Q: What does RPBE//rev-vdW-DF2 give for W(CH<sub>2</sub>)/W(110) (remark: the same calculation in rev-vdW-DF2 missed its lab check)?
A: The energy of formation from W(s), CH<sub>4</sub>(g) and H<sub>2</sub>(g) is 2.14 eV.